Compound & Space group & Case & Theory & Result \\
\hline
NaB3 & #127 & Cr_Na & the study of a defect (r²SCAN, against HSE06's band edges) & defect's formation energy in mid-gap, under the growth that favours it 2.22 eV; defect's formation energy in mid-gap on its cheapest site, under the growth that favours it 2.22 eV \\
Hg2CdTe2Se & #36 & Br_i & the study of a defect (r²SCAN+rVV10, against HSE06's band edges) & defect's formation energy in mid-gap, under the growth that favours it 1.21 eV; interstitial's formation energy in mid-gap, from its element 0.13 eV \\
CsBiHgSe3 & #63 & P_i & the study of a defect (r²SCAN+rVV10, against HSE06's band edges) & defect's formation energy in mid-gap, under the growth that favours it 1.52 eV; interstitial's formation energy in mid-gap, from its element 1.52 eV \\
Pb2MgO5 & #63 & Sn_Pb & the study of a defect (r²SCAN, against HSE06's band edges, with one trapped carrier's self-interaction removed) & defect's formation energy in mid-gap, under the growth that favours it 0.18 eV; defect's formation energy in mid-gap on its cheapest site, under the growth that favours it 0.18 eV \\
orthorhombic lanthanum gallium oxide & - & Cu_i & the study of a defect (r²SCAN, against HSE06's band edges) & defect's formation energy in mid-gap, under the growth that favours it 4.35 eV; interstitial's formation energy in mid-gap, from its element 4.35 eV \\
CdSnAsP & I212121 & interstitial S & the study of a defect (r²SCAN+rVV10, against HSE06's band edges) & defect's formation energy in mid-gap, under the growth that favours it 2.12 eV; interstitial's formation energy in mid-gap, from its element 1.00 eV \\
YAl3N4 & Cm & Ti on Y's site & the study of a defect (r²SCAN, against HSE06's band edges, with one trapped carrier's self-interaction removed) & defect's formation energy in mid-gap, under the growth that favours it -1.89 eV \\
Mg3BN3 & P63/mmc & interstitial Ga & the study of a defect (r²SCAN, against HSE06's band edges) & defect's formation energy in mid-gap, under the growth that favours it 2.32 eV; interstitial's formation energy in mid-gap, from its element 2.32 eV \\
tetragonal palladium monosulfide & - & Ga_Pd & the study of a defect (r²SCAN, against HSE06's band edges) & defect's formation energy in mid-gap, under the growth that favours it 0.03 eV \\
Bi7RhBr8 & #14 & Li_i & the study of a defect (r²SCAN+rVV10, against HSE06's band edges) & defect's formation energy in mid-gap, under the growth that favours it 0.33 eV; interstitial's formation energy in mid-gap, from its element -2.05 eV \\
MgHg2S3 & Imm2 & Cl on S's site & the study of a defect (r²SCAN+rVV10, against HSE06's band edges) & defect's formation energy in mid-gap, under the growth that favours it 0.05 eV \\
Mg2ZnS3 & Cc & Cu on Zn's site & the study of a defect (r²SCAN, against HSE06's band edges) & defect's formation energy in mid-gap, under the growth that favours it 0.45 eV \\